* aqueous-phase silicon–nitrogen bond hydrolysis assisted by H$_3$PO$_4$ in silicon nitride modeled as the Si(NHSiH$_3$)$_2$(OH)-NHSiH$_3$ cluster, 3 further explicit waters, etchant at 1 mol/L, associative path: LC-ωPBE-D3(BJ)/SMD//B3LYP-D4 (remark: this method missed its lab check; the change with temperature is unreliable; ωB97M-V's Si-N barriers are far below those from measured etch rates) log10 of the pseudo-first-order Eyring rate constant per bond in s⁻¹ at 80 °C and 1 mol/L etchant 3.8, log10 of the pseudo-first-order Eyring rate constant per bond in s⁻¹ at 160 °C and 1 mol/L etchant 3.3
* the aqueous cleavage of the Si-Si bond of SiH(OSiH3)2-SiH3 (a cluster model of silicon's native oxide) by F⁻, 3 further explicit waters, etchant at 1 mol/L, associative path: DLPNO-CCSD(T)/CBS//B3LYP-D4 plus ωB97M-V/SMD solvation (remark: this method missed its lab check; the change with temperature is unreliable; B3LYP-D4 and ωB97M-V disagree, so the saddle may be misplaced) log10 of the pseudo-first-order Eyring rate constant per bond in s⁻¹ at 80 °C and 1 mol/L etchant 1.8
* aqueous Si-Ge scission with HF$_2$⁻ as the etching species (SiH$_2$(GeH$_3$)-GeH$_3$ cluster for SiGe), 3 further explicit waters, etchant at 1 mol/L, associative path: PBE0-D3(BJ)/SMD//B3LYP-D4 (remark: this method missed its lab check; the change with temperature is unreliable; rough, as its top isn't a saddle; ωB97M-V's barriers for Ge and SiGe are far above those from measured etch rates) log10 of the pseudo-first-order Eyring rate constant per bond in s⁻¹ at 80 °C and 1 mol/L etchant -1.5
* the aqueous cleavage of the Si-O bond of Si(OSiH3)3-OH (a cluster model of SiO2) by HF with H3O⁺, 3 further explicit waters, etchant at 1 mol/L, its parts already together, associative path: ωB97M-V/C-PCM//B3LYP-D4 (remark: this method missed its lab check; the change with temperature is unreliable) log10 k (Eyring, per bond, k in s⁻¹, 80 °C, 1 M preassociated etchant) -0.9
* aqueous oxidation of the Si-Si bond of Si(OH)-Si under the dimer of a nine-atom cage cut from Si(100) and capped with H (a cluster model of silicon) by HO2⁻, 3 further explicit waters, etchant at 1 mol/L, multistep oxidation: r2SCAN-D4/SMD//B3LYP-D4 (remark: this method missed its lab check; the change with temperature is unreliable) log10 of the pseudo-first-order Eyring rate constant per bond in s⁻¹ at 80 °C and 1 mol/L etchant 7.7
* the aqueous cleavage of the Hf-N bond of Hf(NH2)3-NHHf(NH2)3 (a cluster model of a nitrogen-rich nitride of Hf) by water, 3 further explicit waters, in pure water, hydrolysis: PBE0-D3(BJ)/SMD//B3LYP-D4 (remark: this method missed its lab check; the change with temperature is unreliable; the metal has fewer neighbors than in many solids, so may react far more easily than its film; the metal may hold too few waters; ωB97M-V's barriers on metals are below measured ones; forms with a further bridge, which can be much lower, were left out) log10 of the pseudo-first-order Eyring rate constant per bond in s⁻¹ at 80 °C in pure water 5.7, log10 of the pseudo-first-order Eyring rate constant per bond in s⁻¹ at 160 °C in pure water 7.0
* hydrolysis of the Si-H bond of Si(GeH$_3$)$_2$(OH)-H (SiGe cluster model) in water, 3 further explicit waters, in pure water, associative path: PBE0-D3(BJ)/SMD//B3LYP-D4 (remark: this method missed its lab check; the change with temperature is unreliable) log10 of the pseudo-first-order Eyring rate constant per bond in s⁻¹ at 80 °C in pure water -2.1, log10 of the pseudo-first-order Eyring rate constant per bond in s⁻¹ at 160 °C in pure water -0.9
* aqueous Si(SiH$_3$)$_3$-H + OH⁻ reaction (Si-H cleavage, Si cluster model), 3 further explicit waters, etchant at 1 mol/L, associative path: ωB97M-V/C-PCM//B3LYP-D4 (remark: this method missed its lab check; the change with temperature is unreliable) log10 of the pseudo-first-order Eyring rate constant per bond in s⁻¹ at 80 °C and 1 mol/L etchant 0.1
* oxidation of the Ge–Ge bond in the germanium cluster model GeH$_2$F–GeH$_3$ by peracetic acid in aqueous solution, 3 further explicit waters, etchant at 1 mol/L, multistep oxidation: LC-ωPBE-D3(BJ)/SMD//B3LYP-D4 (remark: this method missed its lab check; the change with temperature is unreliable; ωB97M-V's barriers for Ge and SiGe are far above those from measured etch rates) log10 of the pseudo-first-order Eyring rate constant per bond in s⁻¹ at 80 °C and 1 mol/L etchant -10.5
* aqueous cleavage of the In-N bond of In(OH)2(H2O)-NHIn(OH)2(H2O) (a cluster model of InN) by H2O2 (keeping its O-O bond), 3 further explicit waters, etchant at 1 mol/L, a path on which the metal first binds the new group: LC-ωPBE-D3(BJ)/SMD//B3LYP-D4 (remark: this method missed its lab check; the change with temperature is unreliable; the metal has fewer neighbors than in many solids, so may react far more easily than its film; the metal may hold too few waters; ωB97M-V's barriers on metals are below measured ones; forms with a further bridge, which can be much lower, were left out) log10 of the pseudo-first-order Eyring rate constant per bond in s⁻¹ at 80 °C and 1 mol/L etchant 2.4
* neutral Nb–O bond hydrolysis in NbO(OH)2–ONbO(OH)2 (Nb2O5 cluster model) in water, extra explicit H2O: 3, medium: pure water, reaction: hydrolysis: LC-ωPBE-D3(BJ)/SMD//B3LYP-D4 (remark: this method missed its lab check; the change with temperature is unreliable; the metal has fewer neighbors than in many solids, so may react far more easily than its film; the metal may hold too few waters; ωB97M-V's barriers on metals are below measured ones; forms with a further bridge, which can be much lower, were left out) log10 of the pseudo-first-order Eyring rate constant per bond in s⁻¹ at 80 °C in pure water 5.6, log10 of the pseudo-first-order Eyring rate constant per bond in s⁻¹ at 160 °C in pure water 5.5
* aqueous Hf-O scission with HF$_2$⁻ as the etching species (Hf(OH)$_3$-OHf(OH)$_3$ cluster for HfO$_2$), 2 further explicit waters, etchant at 1 mol/L, a path on which the metal first binds the new group: LC-ωPBE-D3(BJ)/SMD//B3LYP-D4 (remark: this method missed its lab check; the change with temperature is unreliable; the metal has fewer neighbors than in many solids, so may react far more easily than its film; the metal may hold too few waters; ωB97M-V's barriers on metals are below measured ones; forms with a further bridge, which can be much lower, were left out) log10 of the pseudo-first-order Eyring rate constant per bond in s⁻¹ at 80 °C and 1 mol/L etchant 3.2
* the aqueous cleavage of the Si-N bond of SiF3-NH2 (a cluster model of silicon nitride) by acid hydrolysis with H3O⁺, 3 further explicit waters, etchant at 1 mol/L, associative path: r2SCAN-D4/SMD//B3LYP-D4 (remark: this method missed its lab check; the change with temperature is unreliable; probably too high, as the hydronium must stay beside the bond; ωB97M-V's Si-N barriers are far below those from measured etch rates) log10 of the pseudo-first-order Eyring rate constant per bond in s⁻¹ at 80 °C and 1 mol/L etchant 3.9, log10 of the pseudo-first-order Eyring rate constant per bond in s⁻¹ at 160 °C and 1 mol/L etchant 3.6
* HF-assisted hydrolysis of the B–F bond of [B(OH)$_2$F-F]⁻ in aqueous solution, 3 further explicit waters, etchant at 1 mol/L, dissociative path: PBE0-D3(BJ)/SMD//B3LYP-D4 (remark: this method missed its lab check; the change with temperature is unreliable) log10 of the pseudo-first-order Eyring rate constant per bond in s⁻¹ at 80 °C and 1 mol/L etchant 2.5
* scission of the germanium–oxygen bond in Ge(OH)$_2$F-OSiH$_3$ (a molecular model for the oxide of SiGe) by HF in water, 3 further explicit waters, etchant at 1 mol/L, associative path: r2SCAN-D4/SMD//B3LYP-D4 (remark: this method missed its lab check; the change with temperature is unreliable) log10 of the pseudo-first-order Eyring rate constant per bond in s⁻¹ at 80 °C and 1 mol/L etchant 7.8
* H$_3$PO$_4$-assisted aqueous reaction Si(NH$_2$)$_3$-OSiH$_3$ + H2O (Si–O cleavage, Si oxynitride cluster model), 3 further explicit waters, etchant at 1 mol/L, associative path: LC-ωPBE-D3(BJ)/SMD//B3LYP-D4 (remark: this method missed its lab check; the change with temperature is unreliable; probably overstates the barrier, as another protonated group would leave first) log10 of the pseudo-first-order Eyring rate constant per bond in s⁻¹ at 80 °C and 1 mol/L etchant -2.3, log10 of the pseudo-first-order Eyring rate constant per bond in s⁻¹ at 160 °C and 1 mol/L etchant 0.4
* the aqueous cleavage of the Si-N bond of SiF3-NHSiH3 (a cluster model of silicon nitride) by water (helped by HF), 3 further explicit waters, etchant at 1 mol/L, associative path: r2SCAN-D4/SMD//B3LYP-D4 (remark: this method missed its lab check; the change with temperature is unreliable; another path, with a much lower barrier, may be taken instead; rough, as its top isn't a saddle; ωB97M-V's Si-N barriers are far below those from measured etch rates) log10 of the pseudo-first-order Eyring rate constant per bond in s⁻¹ at 80 °C and 1 mol/L etchant 7.5
* the aqueous cleavage of the Si-O bond of SiH3-OSiH3 (a cluster model of hydrogen silsesquioxane) by HF with H3O⁺, 3 further explicit waters, etchant at 1 mol/L, its parts already together, associative path: ωB97M-V/C-PCM//B3LYP-D4 (remark: this method missed its lab check; the change with temperature is unreliable) log10 k (Eyring, per bond, k in s⁻¹, 80 °C, 1 M preassociated etchant) 1.8
* breaking of the Si-N bond by HF$_2$⁻(aq) in SiN_x modeled as the cluster SiF$_3$-N(SiH$_3$)$_2$, 3 further explicit waters, etchant at 1 mol/L, associative path: r2SCAN-D4/SMD//B3LYP-D4 (remark: this method missed its lab check; the change with temperature is unreliable; ωB97M-V's Si-N barriers are far below those from measured etch rates) log10 of the pseudo-first-order Eyring rate constant per bond in s⁻¹ at 80 °C and 1 mol/L etchant 7.7
* B–O scission in [BF$_3$-OH]⁻(aq) by HF(aq), 3 further explicit waters, etchant at 1 mol/L, direct path with no adduct: ωB97M-V/C-PCM//B3LYP-D4 (remark: this method missed its lab check; the change with temperature is unreliable) log10 of the pseudo-first-order Eyring rate constant per bond in s⁻¹ at 80 °C and 1 mol/L etchant -4.8
* Si–H bond scission by HCl(aq) in the Si(SiH$_3$)$_3$–H cluster model of Si, 3 further explicit waters, etchant at 1 mol/L, its parts already together, direct path with no adduct: ωB97M-V/C-PCM//B3LYP-D4 (remark: this method missed its lab check; the change with temperature is unreliable) log10 k (Eyring, per bond, k in s⁻¹, 80 °C, 1 M preassociated etchant) -4.0
* H$_3$PO$_4$-induced Si–N bond scission at the Si(NH$_2$)$_2$-NH unit of the silicon nitride model ring Si(NH$_2$)$_2$NH(SiH$_2$NH)$_2$ in water, 3 further explicit waters, etchant at 1 mol/L, associative path: LC-ωPBE-D3(BJ)/SMD//B3LYP-D4 (remark: this method missed its lab check; the change with temperature is unreliable; ωB97M-V's Si-N barriers are far below those from measured etch rates) log10 of the pseudo-first-order Eyring rate constant per bond in s⁻¹ at 80 °C and 1 mol/L etchant 10.6, log10 of the pseudo-first-order Eyring rate constant per bond in s⁻¹ at 160 °C and 1 mol/L etchant 9.7
* hydrolytic cleavage of the silicon–oxygen bond of the SiO$_2$ model compound Si(OH)$_2$F-OSi(OH)$_3$ facilitated by aqueous HF, 3 further explicit waters, etchant at 1 mol/L, associative path: PBE0-D3(BJ)/SMD//B3LYP-D4 (remark: this method missed its lab check; the change with temperature is unreliable) log10 of the pseudo-first-order Eyring rate constant per bond in s⁻¹ at 80 °C and 1 mol/L etchant -0.5
* the aqueous oxidation of the Ge-Ge bond of GeH(GeH3)(OH)-GeH3 (a cluster model of germanium) by H2O2, 3 further explicit waters, etchant at 1 mol/L, multistep oxidation: PBE0-D3(BJ)/SMD//B3LYP-D4 (remark: this method missed its lab check; the change with temperature is unreliable; ωB97M-V's barriers for Ge and SiGe are far above those from measured etch rates) log10 of the pseudo-first-order Eyring rate constant per bond in s⁻¹ at 80 °C and 1 mol/L etchant -9.4